Computed values

When a Sn_Ta center in copper(II) tantalate in #71 (site fraction 1/8) is calculated with LDA+U, the net spin magnetisation per cell is 3 Bohr magnetons and the maximum atom-resolved spin moment is 0.624 Bohr magnetons.
We ran LDA on Fe6AlGaSi4 in #191 and found that its incompressibility is 193 GPa.
We ran r2SCAN+D3(BJ)-ATM on the (010) surface of In5P4Sb in Cm (6.4 Å film) and found that its conduction band minimum below the vacuum level is 4.5 eV.
We ran HSEsol on CaPd4Ga2Al(10-10) surface in #166 (film 3.7 angstroms in thickness) (remark: doubtful) and found that its near-Fermi-level density of states (DOS, window half-width ≈ 0.2 eV) is 0.276 states/eV per atom.
We ran r2SCAN on a sheet of InCrS3 and found that its conduction band minimum below the vacuum level is 5.0 eV.
When Ga6As5Sb in #156 is calculated with HSE06, the calculated largest energy gap near the Fermi level is 0.361 eV and the calculated highest occupied to lowest unoccupied eigenvalue gap is 0.361 eV.
We ran LDA on a neutral In_As center (next to 1 Ga and 3 In) in In3Ga4P4As3 in #160 (42-atom host supercell) (remark: doubtful) and found that its net spin magnetisation per cell is 0.435 Bohr magnetons and its maximum atom-resolved spin moment is 0.097 Bohr magnetons.
We ran HSE06 on a neutral Zn_Cu center (site 2 of 3) in Ca2Cu4ZnGe3 in #115 (30-atom host supercell) and found that its near-Fermi-level density of states (DOS, window half-width ≈ 0.4 eV) is 0.322 states/eV per atom.